formula	symmetry	case	functional	remark	result
trigonal Sc₃NiZn₂	P3̄m1	lattice parameters set to Sc₃PtZn₂ values	PBEsol	-	density of states within about 0.2 eV of the Fermi level 0.720 states/eV per atom
tetragonal AgCu	P4/mmm	under uniaxial strain of -1% in the [100] direction	HSE06	-	density of states within about 0.2 eV of the Fermi level 0.226 states/eV per atom
monoclinic CrRu₂Rh₆	C2/m	biaxially strained by +2.4% in the (001) plane, cell otherwise fixed	HSE06	-	density of states within about 0.2 eV of the Fermi level 0.795 states/eV per atom; energy relative to the unstrained cell 31.79 meV/atom; mean in-plane stress, positive in tension 14.93 GPa
monoclinic FeCo₂Rh	C2/m	-	PBEsol	-	density of states within about 0.2 eV of the Fermi level 1.255 states/eV per atom; mean Fermi velocity 2.627 10⁵ m/s; spin polarisation near the Fermi level -25.84 %; largest spin moment on one atom 2.561 μB; energy relative to the I-4m2 structure 9.78 meV/atom
tetragonal Nb₂MoRu₄Ag	P4/mmm	-	r2SCAN	-	density of states within about 0.2 eV of the Fermi level 0.751 states/eV per atom
tetragonal LaAu₂Li₂	I4/mmm	biaxially strained by +1.6% in the (001) plane, cell otherwise fixed	PBEsol+D3(BJ)	-	density of states within about 0.2 eV of the Fermi level 0.463 states/eV per atom; energy relative to the unstrained cell 4.259 meV/atom; mean in-plane stress, positive in tension 2.229 GPa
tetragonal ScCu₅Sb	P4/mmm	-	HSE06	-	density of states within about 0.2 eV of the Fermi level 0.389 states/eV per atom
tetragonal Ru₈Ni	I4/mmm	-	PBEsol	-	density of states within about 0.2 eV of the Fermi level 1.046 states/eV per atom; shear modulus (Hill average) 195.0 GPa; Young's modulus (Hill average) 487.8 GPa; elastic constant C11 609.6 GPa; elastic constant C12 133.9 GPa; elastic constant C13 235.2 GPa
orthorhombic CoSnAl₂	Cmcm	-	AM05	-	density of states within about 0.2 eV of the Fermi level 0.437 states/eV per atom
NbSnS2Se2	C2/m	-	r2SCAN+D3(BJ)	-	density of states within about 0.2 eV of the Fermi level 0.418 states/eV per atom
monoclinic ScSi₂	C2/m	-	SCAN+rVV10	-	density of states within about 0.2 eV of the Fermi level 0.367 states/eV per atom
rhombohedral Fe₂Co₂Al	R3̄m	-	HSE06	-	density of states within about 0.2 eV of the Fermi level 0.264 states/eV per atom; spin polarisation near the Fermi level -17.37 %; largest spin moment on one atom 3.035 μB
orthorhombic MnFe₄PdPt₂	Pmmm	-	OFR2	-	density of states within about 0.2 eV of the Fermi level 0.640 states/eV per atom; spin polarisation near the Fermi level -45.54 %; largest spin moment on one atom 3.631 μB
Zr3O	R-3c	+2.25% uniaxial strain along [11-20]	HSE06	-	density of states within about 0.2 eV of the Fermi level 0.269 states/eV per atom; energy relative to the unstrained cell 4.702 meV/atom; uniaxial stress, positive in tension 3.808 GPa
orthorhombic SnGeCSi₅	P222	under uniaxial strain of -1.5% in the [001] direction	TASK	-	density of states within about 0.2 eV of the Fermi level 0.062 states/eV per atom
rhombohedral Nb₂V₂C₃N	R3̄m	-	PBEsol	-	density of states within about 0.2 eV of the Fermi level 0.405 states/eV per atom; shear modulus (Hill average) 193.8 GPa; Young's modulus (Hill average) 483.2 GPa; elastic constant C11 574.5 GPa; elastic constant C12 170.3 GPa; elastic constant C13 206.9 GPa
CsCl-type RhTi	-	-	rSCAN	-	density of states within about 0.2 eV of the Fermi level 1.374 states/eV per atom; mean Fermi velocity 3.578 10⁵ m/s
orthorhombic Mn₂Ni₃Au₃	Pmmm	-	PBEsol	-	density of states within about 0.2 eV of the Fermi level 0.301 states/eV per atom; shear modulus (Hill average) 71.10 GPa; Young's modulus (Hill average) 189.0 GPa; largest spin moment on one atom 3.719 μB; Poisson's ratio (Hill average) 0.329; longitudinal speed of sound in a polycrystal 4.554 km/s
tetragonal Pd₂HfGe₂	I4/mmm	-	LDA	-	density of states within about 0.2 eV of the Fermi level 0.510 states/eV per atom
Ba2FeTaO6	P4/mmm	-1.6% biaxial strain in the (001) plane	LDA	not the ground state	density of states within about 0.2 eV of the Fermi level 0.231 states/eV per atom; spin polarisation near the Fermi level -51.32 %; largest spin moment on one atom 3.172 μB
D019 WIr₃	P6₃/mmc	+1.6% equibiaxial strain in (112̄0)	PBEsol	-	density of states within about 0.2 eV of the Fermi level 0.548 states/eV per atom; energy relative to the unstrained cell 17.62 meV/atom; mean in-plane stress, positive in tension 12.05 GPa
tetragonal Ta₄VMn₅	P4/mmm	+1% equibiaxial strain in (001)	r2SCAN	-	density of states within about 0.2 eV of the Fermi level 0.253 states/eV per atom; energy relative to the unstrained cell 4.669 meV/atom; mean in-plane stress, positive in tension 5.370 GPa
ZnPbTi4N2	P-6m2	-0.8% biaxial strain in the (0001) plane	PBEsol	-	density of states within about 0.2 eV of the Fermi level 0.589 states/eV per atom; energy relative to the unstrained cell 0.999 meV/atom; mean in-plane stress, positive in tension -1.619 GPa
CS2	P63/mmc	at 1.5 GPa	r2SCAN+D4	-	density of states within about 0.2 eV of the Fermi level 0.583 states/eV per atom